DFT results

kesterite-type Cu2S4SnZn | r2SCAN meta-GGA | modulus of elasticity in shear 32 GPa | elastic modulus (E) 85 GPa
alpha-Al2O3 in R-3c, (0001) surface, slab: large | the study of adsorption in HSE06 (starting from r2SCAN's structures) | E_ads of OH (HSE06) 1.37 eV
Cu5MnSe4 in Imma, elements: metals | r2SCAN meta-GGA | minimum anti-site pair energy 0.10 eV
CsBaH3 in Pnma | HSE06 hybrid DFT | calculated band gap Eg 3.22 eV
Ni5Pt3 intermetallic in R-3m, rhombohedral | r2SCAN meta-GGA (remark: the magnetic order is undecided) | maximum magnetic moment on an individual atom 0.97 μB | saturation magnetization 0.60 T | absolute DOS spin polarization at EF 67 % | energetic preference for ferromagnetism over the lowest-lying alternative ordering 1 meV per magnetic atom
Mg2Cd3Se5 (magnesium cadmium selenide) in I-4m2, tetragonal, H_i center | r2SCAN+rVV10, against HSE06's band edges | deepest defect transition level, from the nearer of the VBM and CBM 0.60 eV | donor energy level below the bottom of the conduction band 0.60 eV | defect acceptor level above the valence band edge 1.66 eV | E_f(H_i⁺, EF = E_VBM) 0.46 eV
CuLiMgS4Sn in I-4, tetragonal | HSE06+D3 | average volume per atom 20.4 Å^3/atom
Na10TaGaP6 (sodium tantalum gallium phosphide) in P2_1/c, monoclinic | r2SCAN meta-GGA | average volume per atom 21.7 Å^3/atom
Rb9Sc8O16 (rubidium scandium oxide) in P-6m2, hexagonal | r2SCAN+rVV10 | density 4.55 g cm⁻³ | formation energy ΔEcp relative to the most competing phases 38 meV/atom | atomization energy per atom 5.51 eV/atom | D(EF) 0.07 per eV per atom
(010)-oriented BC2N surface in Cm, monoclinic | r2SCAN meta-GGA | surface energy per unit area 3.72 J m-2
LiSrAs in P63/mmc | r2SCAN+rVV10 | density 4.00 g cm⁻³ | formation energy ΔEcp relative to the most competing phases -68 meV/atom | atomization energy per atom 3.42 eV/atom
La3Th2Ti2N8 in I4/mmm | r2SCAN meta-GGA | modulus of elasticity in shear 74 GPa | elastic modulus (E) 191 GPa